DFT results

N at the Ir/TiN coincidence interface (Ir(111) ∥ TiN(111), N-terminated) (one solute atom per 1.02 nm², matched at 16:13 surface cells, rotated by 13.9°, TiN strained by 0.8% and 0.8%) was studied in RPBE (remark: the same calculation in r2SCAN missed its lab check; an idealized interface, with no sites tried inside the TiN), where its free-surface minus interface segregation energy per solute atom (Rice-Wang, negative = embrittling), with the solute on the Ir fracture surface equals -2.34 eV. substitutional Cl at the Al site of the Σ5 (310)[001] symmetric tilt grain boundary in CsCl-type RuAl (one solute atom per 0.84 nm²) was studied in DFT-PBEsol (remark: not checked against measurements), where its change in Griffith work of interfacial separation per solute atom (Rice-Wang, negative if embrittling), solute at the energetically preferred site on either fracture surface equals -2.43 eV. F at the coincidence interface of Ir(111) with two sheets of graphene (one solute atom per 0.83 nm², matched at 13:16 surface cells, rotated by 13.9°, graphene strained by -0.5% and -0.5%) was studied in RPBE+D4 (remark: the same calculation in r2SCAN missed its lab check; an idealized interface, with no sites tried inside the graphene), where its free-surface minus interface segregation energy per solute atom (Rice-Wang, negative = embrittling), with the solute on the Ir fracture surface equals -1.15 eV. Within DFT-PBEsol, F in an interstitial position at the (101) twin GB of C54 TiSi2 (one solute atom per 0.80 nm², with a the shortest axis and c the longest) (remark: not checked against measurements) is found to have a change in Griffith work of interfacial separation per solute atom (Rice-Wang, negative if embrittling), solute at the energetically preferred site on either fracture surface of -4.32 eV. the hcp Ru Σ13 (31-40)[0001] symmetric tilt grain boundary containing F (one solute atom per 0.83 nm²) was studied in DFT-PBEsol (remark: only its sign in r2SCAN was checked against measurements), where its change in Griffith work of interfacial separation per solute atom (Rice-Wang, negative if embrittling), solute at the energetically preferred site on either fracture surface equals -4.01 eV. interstitial N at the Si-terminated CoSi2(111)/Ti(0001) coincidence interface (one solute atom per 0.86 nm², matched at 7:12 surface cells, rotated by 10.9°, Ti strained by -2.2% and -2.2%) was studied in RPBE (remark: the same calculation in r2SCAN missed its lab check; an idealized interface, with no sites tried inside the Ti; the partner has distorted; the fracture surfaces are metastable; the interface was relaxed in a higher electronic state; the conductor would break within itself first), where its Rice-Wang embrittlement energy per solute atom, signed negative for embrittlers and positive for cohesion enhancers, solute ending up on the CoSi2 fracture surface equals 4.10 eV. P at the Rh(111)/TaN(0001) coincidence interface with N-terminated WC-type TaN (one solute atom per 1.00 nm², matched at 16:13 surface cells, rotated by 13.9°, TaN strained by 1.5% and 1.5%) was studied in DFT-PBEsol (remark: the same calculation in r2SCAN missed its lab check; an idealized interface, with no sites tried inside the TaN; the fracture surfaces are metastable), where its free-surface minus interface segregation energy per solute atom (Rice-Wang, negative = embrittling), with the solute on the Rh fracture surface equals -1.11 eV. F at the Σ5 (001) twist boundary in face-centred cubic Rh (one solute atom per 0.72 nm²) was studied in RPBE (remark: only its sign in r2SCAN was checked against measurements), where its ΔW_sep per solute atom (Rice-Wang), as-cleaved solute site, negative for embrittlement equals -2.11 eV. S solute at the bcc Mo Σ5 (001) twist grain boundary (one solute atom per 0.99 nm²) was studied in DFT-r2SCAN (remark: only its sign was checked against measurements), where its change in Griffith work of interfacial separation per solute atom (Rice-Wang, negative if embrittling), solute at the energetically preferred site on either fracture surface equals -2.33 eV and its change in the Griffith work of interfacial separation due to the solute (most stable site on either fracture surface) equals -0.38 J m⁻². interstitial F at the metastable form of the coincidence interface of Al-terminated θ-CuAl2(001) with N-terminated WC-type TaN(0001) (one solute atom per 1.08 nm², matched at 3:15 surface cells, rotated by 15°, TaN strained by 0.1% and -3.7%) was studied in RPBE (remark: the same calculation in r2SCAN missed its lab check; an idealized interface, with no sites tried inside the TaN; the clean interface may be only metastable; a lower structure may exist; the fracture surfaces are metastable; a lower, rearranged form on a fracture surface isn't counted; the conductor would break within itself first), where its Rice-Wang embrittlement energy per solute atom, signed negative for embrittlers and positive for cohesion enhancers, solute ending up on the CuAl2 fracture surface equals -0.67 eV. Within DFT-r2SCAN, F interstitial at the Σ5 (210)[001] symmetric tilt grain boundary in CsCl-type NiAl (one solute atom per 0.73 nm²) (remark: not checked against measurements) is found to have a change in Griffith work of interfacial separation per solute atom (Rice-Wang, negative if embrittling), solute at the energetically preferred site on either fracture surface of -2.87 eV, a change in the Griffith work of interfacial separation due to the solute (most stable site on either fracture surface) of -0.63 J m⁻² and a free surface segregation energy E_seg (bulk NiAl interstitial reference, solute in its lowest-energy site on either fracture surface, exothermic negative) of -4.91 eV. Within DFT-r2SCAN, substitutional Cl on the Ru site at the RuAl(110)/Ti(0001) coincidence interface (one solute atom per 1.26 nm², matched at 10:18 surface cells, rotated by 5.3°, Ti strained by -2.2% and -4.2%) (remark: this method missed its lab check; an idealized interface, with no sites tried inside the Ti; a lower structure may exist; a lower, rearranged form isn't counted; the conductor would break within itself first) is found to have a Rice-Wang embrittlement energy per solute atom, signed negative for embrittlers and positive for cohesion enhancers, solute ending up on the RuAl fracture surface of -3.41 eV and a change in interfacial work of separation ΔW_sep per area, solute on the RuAl side after fracture of -0.43 J m⁻². Within RPBE, Ru substituting for Co at the coincidence interface of Si-terminated CoSi2(111) with β-Si3N4(0001) (one solute atom per 0.49 nm², matched at 4:1 surface cells, rotated by 0°, Si3N4 strained by -1.2% and -1.2%) (remark: the same calculation in r2SCAN missed its lab check; an idealized interface, with no sites tried inside the Si3N4; the fracture surfaces are metastable) is found to have a Rice-Wang embrittlement energy per solute atom, signed negative for embrittlers and positive for cohesion enhancers, solute ending up on the CoSi2 fracture surface of 0.50 eV. Within DFT-r2SCAN, Mg at the Σ5 (001) twist boundary in face-centred cubic Cu (one solute atom per 0.64 nm²) (remark: only its sign was checked against measurements) is found to have a change in Griffith work of interfacial separation per solute atom (Rice-Wang, negative if embrittling), solute at the energetically preferred site on either fracture surface of -0.34 eV and a change in the Griffith work of interfacial separation due to the solute (most stable site on either fracture surface) of -0.09 J m⁻². interstitial F at the Σ5 (310)[001] STGB in CaF2-type CoSi2 (one solute atom per 0.89 nm²) was studied in DFT-PBEsol (remark: not checked against measurements; the fracture surfaces are metastable), where its change in Griffith work of interfacial separation per solute atom (Rice-Wang, negative if embrittling), solute at the energetically preferred site on either fracture surface equals -2.25 eV. Ta at the Ru/TiN coincidence phase boundary, (0001) plane of Ru against the Ti-terminated (111) plane of TiN (one solute atom per 1.01 nm², matched at 16:13 surface cells, rotated by 13.9°, TiN strained by 0.3% and 0.3%) was studied in RPBE (remark: the same calculation in r2SCAN missed its lab check; an idealized interface, with no sites tried inside the TiN; the conductor would break within itself first), where its free-surface minus interface segregation energy per solute atom (Rice-Wang, negative = embrittling), with the solute on the Ru fracture surface equals -0.31 eV. S segregated to the coincidence interface between Cu(111) and C-terminated 3C-SiC(-1-1-1) (one solute atom per 0.72 nm², matched at 13:9 surface cells, rotated by 13.9°, SiC strained by -1.4% and -1.4%) was studied in RPBE (remark: the same calculation in r2SCAN missed its lab check; an idealized interface, with no sites tried inside the SiC), where its free-surface minus interface segregation energy per solute atom (Rice-Wang, negative = embrittling), with the solute on the Cu fracture surface equals -1.03 eV. Within DFT-r2SCAN, substitutional Ti on the Rh site at the Σ3 (111)[1-10] symmetric tilt grain boundary of CsCl-type RhAl (one solute atom per 0.61 nm²) (remark: not checked against measurements; the fracture surfaces are metastable) is found to have a ΔW_sep per solute atom (Rice-Wang), as-cleaved solute site, negative for embrittlement of -0.75 eV, a ΔW_sep per unit area, no solute redistribution after cleavage of -0.20 J m⁻² and a free-surface segregation energy ΔE_seg^FS in RhAl, relative to the solute on a substitutional bulk site, with the solute where cleavage leaves it (negative = segregation favored) of -1.94 eV. Within RPBE, interstitially dissolved N at the (103)[010] symmetric tilt boundary in C11b MoSi2 (one solute atom per 0.99 nm²) (remark: not checked against measurements) is found to have a ΔW_sep per solute atom (Rice-Wang), as-cleaved solute site, negative for embrittlement of -2.55 eV. Within RPBE, substitutional S on the Si site at the CoSi2(111)/3C-SiC(111) coincidence interface (both sides Si-terminated) (one solute atom per 1.10 nm², matched at 9:13 surface cells, rotated by 13.9°, SiC strained by 1.5% and 1.5%) (remark: the same calculation in r2SCAN missed its lab check; an idealized interface, with no sites tried inside the SiC) is found to have a Rice-Wang embrittlement energy per solute atom, signed negative for embrittlers and positive for cohesion enhancers, solute ending up on the CoSi2 fracture surface of -0.84 eV. Within rev-vdW-DF2, Si substituting for Sc at the coincidence interface of Al3Sc(111) with two sheets of graphene (one solute atom per 0.87 nm², matched at 3:16 surface cells, rotated by 30°, graphene strained by 1.8% and 1.8%) (remark: the same calculation in r2SCAN missed its lab check; an idealized interface, with no sites tried inside the graphene) is found to have a Rice-Wang embrittlement energy per solute atom, signed negative for embrittlers and positive for cohesion enhancers, solute ending up on the Al3Sc fracture surface of -0.30 eV. C at the Cu(111)/TaN(0001) coincidence interface with N-terminated WC-type TaN (one solute atom per 0.66 nm², matched at 4:3 surface cells, rotated by 30°, TaN strained by -0.6% and -0.6%) was studied in DFT-PBEsol (remark: the same calculation in r2SCAN missed its lab check; an idealized interface, with no sites tried inside the TaN; the fracture surfaces are metastable), where its Rice-Wang embrittlement energy per solute atom, signed negative for embrittlers and positive for cohesion enhancers, solute ending up on the TaN fracture surface equals -1.28 eV. Sb substituted for Si at the (211) twin boundary of C11b-type WSi2 (one solute atom per 0.85 nm²) was studied in RPBE (remark: not checked against measurements), where its ΔW_sep per solute atom (Rice-Wang), as-cleaved solute site, negative for embrittlement equals -1.32 eV. Al substituting for Ni at the (011) twin boundary in MnP-type NiSi (one solute atom per 0.66 nm²) was studied in DFT-r2SCAN (remark: not checked against measurements), where its ΔW_sep per solute atom (Rice-Wang), as-cleaved solute site, negative for embrittlement equals -0.74 eV, its ΔW_sep per unit area, no solute redistribution after cleavage equals -0.18 J m⁻² and its free-surface segregation energy ΔE_seg^FS in NiSi, relative to the solute on a substitutional bulk site, with the solute where cleavage leaves it (negative = segregation favored) equals -1.43 eV. Cl substituting for Ti at the coincidence interface of C54 TiSi2(001) with Ru(0001) (one solute atom per 0.79 nm², matched at 1:3 surface cells, rotated by 29.9°, Ru strained by 2% and 1.4%, with a the shortest axis and c the longest) was studied in RPBE (remark: the same calculation in r2SCAN missed its lab check; an idealized interface, with no sites tried inside the Ru; the conductor would break within itself first), where its free-surface minus interface segregation energy per solute atom (Rice-Wang, negative = embrittling), with the solute on the Ru fracture surface equals -5.09 eV. Within DFT-PBEsol, S-segregated Mo(110)/Ru(0001) coincidence interface (one solute atom per 1.05 nm², matched at 15:16 surface cells, rotated by 24.7°, Ru strained by 3% and 0.9%) (remark: the same calculation in r2SCAN missed its lab check; an idealized interface, with no sites tried inside the Ru) is found to have a free-surface minus interface segregation energy per solute atom (Rice-Wang, negative = embrittling), with the solute on the Ru fracture surface of -2.60 eV. C at the metal/ceramic-type coincidence boundary joining Rh(111) to the Si-terminated (111) face of 3C-SiC (one solute atom per 0.75 nm², matched at 4:3 surface cells, rotated by 30°, SiC strained by 0.7% and 0.7%) was studied in DFT-PBEsol (remark: the same calculation in r2SCAN missed its lab check; an idealized interface, with no sites tried inside the SiC; the conductor would break within itself first; includes a transfer of charge that parted faces wouldn't have), where its Rice-Wang embrittlement energy per solute atom, signed negative for embrittlers and positive for cohesion enhancers, solute ending up on the SiC fracture surface equals -0.30 eV. Within DFT-r2SCAN, H-segregated Rh(111)/Ti(0001) coincidence interface (one solute atom per 1.00 nm², matched at 16:13 surface cells, rotated by 13.9°, Ti strained by 1.6% and 1.6%) (remark: this method missed its lab check; an idealized interface, with no sites tried inside the Ti; the conductor would break within itself first) is found to have a free-surface minus interface segregation energy per solute atom (Rice-Wang, negative = embrittling), with the solute on the Rh fracture surface of 0.16 eV and a change in ideal work of separation per area, solute remaining on the Rh surface of 0.03 J m⁻². Within RPBE, interstitial N at the coincidence interface of Si-terminated CoSi2(111) with N-terminated wurtzite AlN(000-1) (one solute atom per 1.10 nm², matched at 9:13 surface cells, rotated by 13.9°, AlN strained by 0.7% and 0.7%) (remark: the same calculation in r2SCAN missed its lab check; an idealized interface, with no sites tried inside the AlN; the conductor would break within itself first; includes a transfer of charge that parted faces wouldn't have) is found to have a Rice-Wang embrittlement energy per solute atom, signed negative for embrittlers and positive for cohesion enhancers, solute ending up on the AlN fracture surface of -0.49 eV. Cd at the (10-11)[1-210] symmetric tilt grain boundary in hcp Ti (one solute atom per 0.78 nm²) was studied in RPBE (remark: only its sign in r2SCAN was checked against measurements; the host has moments that may be an artifact), where its change in Griffith work of interfacial separation per solute atom (Rice-Wang, negative if embrittling), solute at the energetically preferred site on either fracture surface equals -0.94 eV. Within DFT-PBEsol, Cl substituting for Sc at the Σ5 (210)[001] symmetric tilt grain boundary in L12 Al3Sc (one solute atom per 1.12 nm²) (remark: not checked against measurements) is found to have a change in Griffith work of interfacial separation per solute atom (Rice-Wang, negative if embrittling), solute at the energetically preferred site on either fracture surface of -2.70 eV. Within DFT-PBEsol, P segregant at the O-terminated Ir(111)/SiO2(0001) coincidence interface (SiO2 as α-quartz) (one solute atom per 0.83 nm², matched at 13:4 surface cells, rotated by 13.9°, SiO2 strained by -0.4% and -0.4%) (remark: the same calculation in r2SCAN missed its lab check; an idealized interface, with no sites tried inside the SiO2; the partner has distorted; the fracture surfaces are metastable; the bare oxygen-rich face may have a lower form) is found to have a free-surface minus interface segregation energy per solute atom (Rice-Wang, negative = embrittling), with the solute on the Ir fracture surface of 0.12 eV.